First-principles data

[GW (G₀W₀@PBE)] ordered Sc0.5Al0.5N [P-6m2, no. 187]: theoretical minimum direct band gap = 2.843 eV
[PBE0] Pb2SnTiO6 [P4mm, no. 99]: theoretical minimum direct band gap = 4.026 eV
[PBE+D3(BJ)] CdSn5O6 [Cm, no. 8], ε_[100] = -1.5%, uniaxial: theoretical minimum direct band gap = 1.267 eV
[GGA-PBE] PbSi3C4 [P3m1], -0.75% uniaxial strain along [11-20]: theoretical minimum direct band gap = 0.905 eV